First-principles data

Crystal & Symmetry & Case & experiment & Method & Remark & Result \\
\hline
zinc-blende Si$_{0.5}$Ge$_{0.5}$ & - & vacancy-carbon pair (V$_{Si}$–C$_{Si}$), an ordered alloy, net spin 1 μB at charge -1 and 0 μB at charge -2 & - & HSE & the spin is unsure; the same atoms are lower as another defect; a lower electronic state was found; such values missed their lab check & emission width at 0 K (electron capture at charge -1) 0.10 eV; emission width at 0 K (hole capture at charge -2) 0.09 eV \\
amorphous In-Ga-Zn-O (In:Ga:Zn = 2:1:1) & - & O atom (neighbours Ga at 1.87 Å (which has 5 O), In at 2.06 Å (6 O), In at 2.10 Å (5 O)), defect-free, quenched sample 3, 1 eV broadening, energy scale calibrated to ZnO's measured peak & - & r²SCAN with a full core hole & such values missed their lab check; a learned potential made the glass & onset of the O K-edge absorption (where the cross-section reaches 0.25 Mb) 531.72 eV; centroid of the O K-edge absorption (over 528 to 548 eV) 538.57 eV; peak energy of the O K-edge absorption (1st of 3 peaks) 533.6 eV; peak energy of the O K-edge absorption (2nd of 3 peaks) 535.9 eV; peak energy of the O K-edge absorption (3rd of 3 peaks) 538.8 eV \\
α-cristobalite SiO$_{2}$(101) with a single-silanol surface concentration of 4.9 × 10¹⁴ cm⁻² & - & reaction O-InMe2* + NH2 → O-InMe(CH2)* + NH3 (hydrogen abstraction by a radical; following O-H* + InMe3 → O-InMe2* + CH4; the grafted In is bonded to one O and one OH of the surface), 1.63 nm² cell & - & HSE06-D3(BJ)//r²SCAN+rVV10 & - & calculated gap of the thin slab with its surface states (before the step) 5.88 eV; highest occupied level of the slab (before the step, relative to vacuum) -7.14 eV; lowest unoccupied level of the slab (before the step, relative to vacuum) -1.26 eV; calculated gap of the thin slab with its surface states (at the transition state) 3.13 eV; calculated gap of the thin slab with its surface states (after the step, with any gaseous product gone) 3.85 eV; highest occupied level of the slab (after the step, with any gaseous product gone, relative to vacuum) -6.41 eV \\
Nb$_{2}$O$_{5}$ in the amorphous state & - & one He atom, at one cell's lowest site, centred 3.05 Å from the nearest atom of the undisturbed glass, closest contact He to O 3.06 Å & - & PBE0-D3(BJ) on r²SCAN+rVV10 geometries & not checked against measurements; a learned potential made the glass & solution energy (from the free gas, negative if bound) -0.06 eV \\
BaCd2 & Imma & r2SCAN structure, axes a < b < c & - & LAK & - & ballistic conductance per area (across the (001) plane) 0.241 ×10¹⁵ S/m²; ballistic conductance per area (across the (100) plane) 0.280 ×10¹⁵ S/m²; ballistic conductance per area (across the (010) plane) 0.236 ×10¹⁵ S/m²; ballistic conductance per area (across the (110) plane) 0.276 ×10¹⁵ S/m²; ballistic conductance per area (across the (101) plane) 0.269 ×10¹⁵ S/m²; ballistic conductance per area (across the (011) plane) 0.250 ×10¹⁵ S/m² \\
beta-silicon nitride & - & substitutional bismuth on the silicon site, net spin 1 μB at charge 0 and 0 μB at charge -1, in a metastable form at charge 0 & - & r²SCAN + one-dimensional multiphonon theory with HSE06 coupling & it has rearranged away from the named sites; one charge is never the lowest (negative U); from an extrapolated curve; other routes probably dominate; near or past the s-wave limit, so it only shows fast capture; such values missed their lab check badly, and real capture can be far faster & direct multiphonon capture cross-section at 300 K (hole capture at charge -1) 4.2e-14 cm² \\
wurtzite AlN with Sr on 8.33% of the cation sites and Ti on 8.33% of the cation sites & - & stress-free, one quasi-random Al40Sr4Ti4N48 cell, single domain & - & r²SCAN & not checked against measurements & elastic constant C11 322 GPa; elastic constant C12 133 GPa; elastic constant C13 111 GPa; elastic constant C33 301 GPa; elastic constant C44 98 GPa \\
Ta$_{3}$B$_{2}$ & P4/mbm & - & - & rev-vdW-DF2 & - & highest phonon frequency, without LO-TO splitting 602 cm-1; zero-point energy 0.058 eV/atom; vibrational entropy at 298 K per mole of formula units 111.0 J/(mol K) \\
diamond cubic Si & Fd-3m & Ge on Si's site next to interstitial N, charge +1, Cs symmetry, local vibrational mode: the 2nd highest of 2 & - & PBEsol at r²SCAN's lattice & - & harmonic wavenumber (64-site cell, one k-point) 826 cm-1 \\
wurtzite ZnO & P63mc & N on O's site next to N on O's site, charge +2, C1 symmetry & - & r²SCAN & the structure may be metastable in r2SCAN; the structure changed as it relaxed & bond length N-N (at the defect) 1.113 Å; net spin moment 0 μB \\
hydrogen atom adsorbed on an amorphous InGaZnO$_{4}$ film surface with 6.9 × 10¹⁴ OH/cm² & - & coverage 0.86 per nm² & - & RPBE-D3//r²SCAN+rVV10 & not checked against measurements; a self-trapped state could be lower; the gap nearly closes, so it's sensitive to the cell and method; one small patch, and a learned potential made the glass; the surface is metastable, as it has a lower form; a bond of the surface opens & adsorption energy (negative if bound) -2.68 eV; adsorption energy (against half a free H2 molecule) -0.39 eV \\
copper & Fm$\bar{3}$m & (301) surface plane, unreconstructed, vicinal to (100) & Cu (fcc, Fm-3m): work function 4.4 eV (polycrystal) & RPBE on rescaled PBEsol geometries & not checked against measurements & work function 4.19 eV \\
cyclo[CH(O)CHCHCHCH] adsorbed on Ru(10-15) & - & - & - & rev-vdW-DF2 & - & net Bader charge on the adsorbate -0.73 e; work function change on adsorption (one adsorbate per 1.35 nm²) -0.32 eV; highest harmonic wavenumber of the adsorbate 3097 cm-1 \\
Si-terminated PtSi(011) bearing a SiCl adlayer (axes b < a < c) & - & 1.58 nm² cell & - & optB88-vdW//rev-vdW-DF2 & not checked against measurements; the surface itself rearranges; at best metastable in rev-vdW-DF2 & mean formation energy per adsorbate (10.1 per nm², against SiH4(g), HCl(g) and H2(g)) -0.99 eV \\
gas-phase reaction In(dmamp) → In + dmamp & - & dmamp: 1-dimethylamino-2-methyl-2-propoxo & - & ωB97M(2)//PBE0-D3(BJ) & not checked against measurements; spin-orbit coupling is treated only roughly & bond dissociation enthalpy at 298 K 378.8 kJ/mol \\
TiCl4 adsorbed on a free monolayer of MoSe2 & - & coverage 0.66 per nm², intact & - & r²SCAN+rVV10 & not checked against measurements & adsorption energy (negative if bound) -0.42 eV \\
gaseous NMe3⁺ & - & doublet, cation of: trimethylamine & - & ωB97X-D3(BJ) & - & Hirshfeld charge on each CH3 group 0.30 e; Hirshfeld charge on the N atom 0.10 e; Hirshfeld spin population on each CH3 group 0.12; Hirshfeld spin population on the N atom 0.65 \\
bare C54-TiSi2(001) & - & Cl atom (bonded to Ti of the surface) of reacted ClF3 (split into Cl (on Ti) and 3 × F (on Ti)), coverage 0.64 per nm² & - & RPBE ΔSCF on r²SCAN+rVV10 geometries & its lab check passed, but had no case like this; the thin slab distorts; the surface is metastable, as it has a lower form; other products may be lower & core-level Cl 2p3/2 binding energy (from the Fermi level, calibrated to one measured line) 198.01 eV \\
SiH⁺ + SiH$_{3}$O⁻ channel in the electron-impact ion-pair dissociation of gas-phase SiH(OSiH$_{3}$) & - & - & - & ωB97M-V//ωB97X-D3(BJ) & not checked against measurements & thermochemical threshold energy at 0 K 9.88 eV \\
gas-phase reaction PtMe2(tmeda) → PtMe(tmeda) + Me & - & tmeda: tetramethylethylenediamine & - & ωB97M-V//PBE0-D3(BJ) & not checked against measurements & bond dissociation enthalpy at 298 K 310.4 kJ/mol; Gibbs energy of reaction at 298 K and 1 bar 257 kJ/mol; Gibbs energy of reaction at 500 K and 1 bar 220 kJ/mol; Gibbs energy of reaction at 700 K and 1 bar 183 kJ/mol \\
gas-phase reaction HfI4 + cyclo[NHSiH2NHSiH2] → Hf(NHSiH2NHSiH2I)I3 & - & second reactant: a molecular model of a silazane ring of two Si; surface modeled: silicon nitride & - & ωB97X-D3(BJ) & the new group bends back onto the metal, which a surface may not allow; a structure keeps a stray imaginary mode & reaction entropy at 298 K and 1 bar -158.8 J/(mol K); zero-point contribution to the reaction enthalpy 7.0 kJ/mol \\
single Sn adatom on a free-standing pristine 1H-WSe$_{2}$ monolayer & - & where it lands, in a periodic sheet of 81 atoms & - & HSE06+rVV10 on r²SCAN+rVV10 geometries & - & highest filled level relative to the vacuum (on the atom's side) -4.66 eV; lowest empty level relative to the vacuum (on the atom's side) -3.51 eV \\
amorphous Al2O3 on amorphous Si3N4 & - & model's 4 N atoms bonded to two Al and two Si in the amorphous Si3N4 in a stack & - & PBEsol on HSE06 geometries & atoms' shifts narrowly missed their lab check; one small model of the interface & mean initial-state N 1s binding-energy shift (relative to the mean line inside the amorphous Si3N4) 0.58 eV; lowest initial-state N 1s binding-energy shift (relative to the mean line inside the amorphous Si3N4) 0.08 eV; highest initial-state N 1s binding-energy shift (relative to the mean line inside the amorphous Si3N4) 1.04 eV \\
polar orthorhombic (Pca21) Hf$_{0.5}$Zr$_{0.5}$O$_{2}$ with Ga on 6.25% of the cation sites and compensating vacancies on 1.56% of the O sites & - & (111) film at 0% biaxial strain, one quasi-random Hf15Zr15Ga2O63 cell & - & r²SCAN+rVV10 & - & density 8.088 g/cm³; effective polar phonon frequency 292 cm-1 \\